| Compound | Space group | Method | Result |
|---|---|---|---|
| Cu3In | I4/mmm, tetragonal | r2SCAN | formation energy 0.01 eV per atom |
| AuK3S2 | R-3c, rhombohedral | PBEsol | bulk modulus 22 GPa |